First-principles data

EuPdO2 (No. 123) was studied in r2SCAN, where its volume per atom equals 13.7 Å3/atom.
PtCdPb (Pnma) was studied in r2SCAN, where its volume per atom equals 22.2 Å3/atom.
Within PBEsol, RbVSe2 (No. 70) is found to have a theoretical density of 4.19 g cm⁻³ and a density of states at the Fermi energy of 0.64 per eV per atom.
Li6MgF8 (No. 225) was studied in HSE06, where its calculated bandgap equals 10.96 eV.